According to r2SCAN+rVV10, the band of the Hf-Cl stretch of Cl bonded to Hf (one mode per cell) at the reacting site after the step Hf-O-H* + HfCl4 → Hf-O-HfCl3* + HCl (earlier: HfCl4 binds at O-H and loses Cl as HCl, then H2O replaces the grafted group's Cl with OH, releasing HCl (three times)) on α-cristobalite SiO₂(101) surface with 4.9 single silanol groups per nm² (1.6 nm² surface cell) (remark: the product may have lower forms; less sure, as it couples to atoms that were held) has a relative contribution of the named vibration to the band of 67 %.
According to r2SCAN+rVV10, the band of the rock of GeH3 bonded to Si (mixed with the motion of the slab's own bonds; 4 modes per cell) at the reacting site after the step Ge2H6(g) → GeH3* + GeH3* (at the two atoms of one dimer (bare Si and bare Si)) on Si(001)-(2×1):H surface (termination intact outside the sites involved) (2.4 nm² surface cell) (remark: the product may have lower forms) has a relative contribution of the named vibration to the band of 66 %.